Calculated properties

DFT (r2SCAN) run on Al4NiPt3Sr2 (space group C222), La substitutional on Sr, site fraction 1/6 finished: density of states within about 0.4 eV of the Fermi energy = 0.534 states/eV per atom
vdW-DF-cx run on MAX-phase GaTi2N, W substitutional on Ti, site fraction 1/16 finished: density of states within about 0.4 eV of the Fermi energy = 0.442 states/eV per atom
MVS run on Au2Nb (space group P6/mmm), Bi substitutional on Nb, site fraction 1/9 finished: density of states within about 0.4 eV of the Fermi energy = 0.474 states/eV per atom
hybrid DFT (HSE06) run on Ba2SrCaBi2 (space group P-4m2) finished: density of states within about 0.4 eV of the Fermi energy = 1.012 states/eV per atom, formation energy referenced to the P4/nmm phases of BaCaBi and BaSrBi = 6.525 meV atom⁻¹
DFT (PBEsol) run on In3Pt2RhLa3 (space group P31m), neutral native In interstitial, supercell of 27 atoms (remark: doubtful: a label or description may not fit the structure that was computed) finished: density of states within about 0.4 eV of the Fermi energy = 0.612 states/eV per atom
r2SCAN+rVV10 run on Al7Ag5 (space group P2/m) finished: density of states within about 0.4 eV of the Fermi energy = 0.319 states/eV per atom
hybrid DFT (HSE06) run on Ir7Ti4Si6 (space group Im-3m) finished: density of states within about 0.4 eV of the Fermi energy = 0.470 states/eV per atom
HSEsol run on SrCa2Pt9 (space group C2/m) finished: density of states within about 0.4 eV of the Fermi energy = 0.432 states/eV per atom
vdW-DF2 run on ordered Hf0.5Ti0.5SeTe (space group P3m1), P substitutional on Te (site 2 of 4), site fraction 1/12 finished: density of states within about 0.4 eV of the Fermi energy = 0.347 states/eV per atom
hybrid DFT (HSE06) run on TaTi2Zr3N6 (space group C2/m), O substitutional on N (site 2 of 2), site fraction 1/18 finished: density of states within about 0.4 eV of the Fermi energy = 0.322 states/eV per atom
hybrid DFT (HSE06) run on Mn2CuGe2 (space group P2/c), As substitutional on Ge (6-fold site), site fraction 1/12 finished: density of states within about 0.4 eV of the Fermi energy = 0.295 states/eV per atom, DOS spin polarization near E_F = 2.25 %, net spin magnetization integrated over the cell = 33.33 μB, largest on-site spin moment = 3.382 μB
r2SCAN+SOC run on WVNb (space group Imma) finished: density of states within about 0.4 eV of the Fermi energy = 0.523 states/eV per atom
r2SCAN+SOC run on RuWNbTi (space group Pmmm) finished: density of states within about 0.4 eV of the Fermi energy = 0.592 states/eV per atom
rVV10 run on 4Hb-TaSe2 finished: density of states within about 0.4 eV of the Fermi energy = 0.577 states/eV per atom
DFT (r2SCAN) run on CuRh2Se4 (space group I41/amd), Ti substituting for Rh, 1 in 8 finished: density of states within about 0.4 eV of the Fermi energy = 0.392 states/eV per atom
DFT-LDA run on SnGe5 (space group P-3m1), neutral vacant Sn site, supercell of 36 atoms finished: density of states within about 0.4 eV of the Fermi energy = 0.189 states/eV per atom
DFT (PBEsol) run on Fe3PtNi3 (space group I4mm), Cu substituting for Ni (next to 8 Fe and 4 Ni), 1 in 15 finished: density of states within about 0.4 eV of the Fermi energy = 1.144 states/eV per atom, DOS spin polarization near E_F = -37.74 %, net spin magnetization integrated over the cell = 48.53 μB, largest on-site spin moment = 2.687 μB
optB86b-vdW run on HfAs (space group Cmcm) finished: density of states within about 0.4 eV of the Fermi energy = 0.454 states/eV per atom
BEEF-vdW run on MgLu3Rh3Cu2 (space group Amm2) finished: density of states within about 0.4 eV of the Fermi energy = 0.442 states/eV per atom
DFT (PBEsol) run on SnCoFe2N (space group P4/mmm), neutral vacant Fe site, supercell of 30 atoms (remark: doubtful: the average over energy may be far from the value at the Fermi level itself, and can even change the other way) finished: density of states within about 0.4 eV of the Fermi energy = 0.914 states/eV per atom
DFT (r2SCAN) run on RhTa5 (space group P4/mmm), Mn substitutional on Ta (site 2 of 3), site fraction 1/20 finished: density of states within about 0.4 eV of the Fermi energy = 0.816 states/eV per atom, DOS spin polarization near E_F = 6.63 %, net spin magnetization integrated over the cell = 3.878 μB, largest on-site spin moment = 3.841 μB
DFT (r2SCAN) run on Sn4As3S (space group Cmmm) finished: density of states within about 0.4 eV of the Fermi energy = 0.400 states/eV per atom
MS-B86bl run on Ga3B2P3Sb2 (space group R3m) finished: density of states within about 0.4 eV of the Fermi energy = 0.122 states/eV per atom
r2SCAN+SOC run on ordered Zr0.5Ti0.5AsTe (space group Imm2) finished: density of states within about 0.4 eV of the Fermi energy = 0.213 states/eV per atom
DFT (PBEsol) run on Sn4CuAu3 (space group P-3m1), neutral vacant Au site (site 3 of 4), supercell of 48 atoms finished: density of states within about 0.4 eV of the Fermi energy = 0.361 states/eV per atom
hybrid DFT (HSE06) run on τ-AlMn finished: density of states within about 0.4 eV of the Fermi energy = 0.381 states/eV per atom, DOS spin polarization near E_F = -44.11 %, largest on-site spin moment = 3.885 μB; vs observed: AlMn (τ, P4/mmm): ordered moment 1.94 μB (for Mn)
hybrid DFT (HSE06) run on Cr2Zr3N5 (space group C2/m), neutral vacant Cr site, supercell of 30 atoms finished: density of states within about 0.4 eV of the Fermi energy = 0.186 states/eV per atom, DOS spin polarization near E_F = -14.21 %, net spin magnetization integrated over the cell = 11.28 μB, largest on-site spin moment = 2.562 μB
v2-sregTM run on Hf3N (space group P6322) (remark: doubtful: the average over energy may be far from the value at the Fermi level itself, and can even change the other way) finished: density of states within about 0.4 eV of the Fermi energy = 0.499 states/eV per atom
mBEEF run on NbTi3Si2 (space group Fmm2) finished: density of states within about 0.4 eV of the Fermi energy = 0.563 states/eV per atom, formation energy referenced to the I4/mcm phases of Ti2Si and Nb2Si = -20.32 meV atom⁻¹
v2-sregTM run on Pd5Ag2 (space group C2/c) finished: density of states within about 0.4 eV of the Fermi energy = 1.300 states/eV per atom
DFT (PBEsol) run on L12 AuCu3 (space group Pm-3m), Cd substituting for Cu, 1 in 24 (remark: doubtful) finished: density of states within about 0.4 eV of the Fermi energy = 0.293 states/eV per atom
N12 run on Bi3Ni2CoLa9 (space group P-3m1) finished: density of states within about 0.4 eV of the Fermi energy = 1.260 states/eV per atom